Ti<sub>2</sub>Ir<sub>5</sub>Pt [Pbam] was studied in DFT (r2SCAN), where its unscreened plasma frequency equals 4.56 eV, its Fermi velocity v<sub>F</sub> (rms) equals 4.81 ×10⁵ m/s, its ρλ equals 12.2 ×10⁻¹⁶ Ω m², its smallest principal plasma frequency equals 4.04 eV, its ħω_p (max) equals 5.06 eV and its best-axis ρλ equals 9.94 ×10⁻¹⁶ Ω m².

MgGaSn [P-1] was studied in DFT (r2SCAN), where its free-carrier plasma energy without interband screening equals 6.06 eV, its smallest eigenvalue of the unscreened plasma frequency tensor equals 4.90 eV, its lowest bulk plasmon energy equals 13.16 eV, its plasmonic quality factor −ε<sub>1</sub>/ε<sub>2</sub> at 633 nm equals 0.82, its solar absorptance of an opaque sample equals 26 % and its fraction of daylight transmitted by a 10-nm-thick film equals 17 %.

La<sub>21</sub>Fe<sub>8</sub>Sn<sub>7</sub>C<sub>12</sub> [Fm-3m] was studied in DFT (r2SCAN), where its C11 equals 110 GPa, its C12 equals 39.5 GPa and its C44 equals 44.6 GPa.

Within r2SCAN + SOC, Ca2PbF8 [C2/m] is found to have a valence-band spin-splitting energy of 0.00 meV, an α (VB spin splitting) of 0.00 eV Å, a SOC-induced conduction-band spin splitting of 0.00 meV and a conduction-band spin-splitting coefficient α of 0.00 eV Å.